Simulation summary

With r²SCAN, we obtain for GdPt2 intermetallic [P63/mmc] a largest atomic moment of 7.11 μB, a magnetisation of 1.47 T, a size of the spin polarisation at Fermi level of 10 % and a lead of parallel spins over the best other order of 5 meV per magnetic atom. In the lab, GdPt2 (Fd-3m) shows a saturation moment per atom of 2.26 μB.

With r2SCAN+U, we obtain for the cesium manganese chloride CsMnCl4 [R-3] a largest atomic moment of 3.77 μB and a magnetisation of 0.26 T.

Calculations on Rh2Sn [Pnma] with GGA-PBE yield a density of 11.13 g/cm³, an energy above competing phases of -13 meV/atom, a cohesive energy of 5.22 eV/atom and a states at Fermi level of 1.08 per eV per atom.

With r2SCAN+rVV10, we obtain for the lithium thallium sulfide Li10Tl2S7 [Pmm2] an energy of formation of -1.23 eV/atom.

Calculations on rock-salt thallous chloride [Fm-3m] with an optimally tuned hybrid (PBE-based, with a spin-orbit correction) yield a calculated excess of the least direct gap over the band gap, by the optimally tuned hybrid of 0.00 eV.

With r²SCAN, we obtain for BaIn2P2 [P63/mmc] a net moment of 0.00 μB/atom.

With GGA-PBE, we obtain for chromium sulfide chloride (CrSCl) [I41md] a net moment of 1.00 μB/atom.

Calculations on BaB2Se6 [Cmce] with DD-RSH-CAM with spin-orbit coupling yield a calculated excess of the least direct gap over the band gap by DD-RSH-CAM of 0.00 eV.